Computed values

Formula & Case & Method & Result \\
\hline
the gas-phase abstraction Mo((CH3)3CN)2(N(CH3)2)2 + CH3 → Mo(CH3C(CH2)(CH3)N)((CH3)3CN)(N(CH3)2)2 + CH4 & - & ωB97X-D3(BJ) & length of the reacting C–H bond in the first reactant 1.10 Å; C–H Mayer bond order in the first reactant (reacting bond) 0.97; q(Mo) (Hirshfeld, reactant 1) 0.76 e; Hirshfeld partial charge on C at the reaction center of the first reactant -0.12 e \\
reactant complex of the gas-phase abstraction Ni(EtCp)2 + OH → Ni(cyclo[C(CH2CH2)CHCHCHCH])(EtCp) + H2O & S = 1/2 & ωB97X-D3(BJ) & C–H distance (bond broken in the reaction) 1.10 Å; Mayer bond order (MBO) of the C–H bond cleaved during the reaction 0.97; O-H bond distance (bond that forms during the reaction) 2.71 Å; O–H Mayer BO (bond made in the reaction) 0.00 \\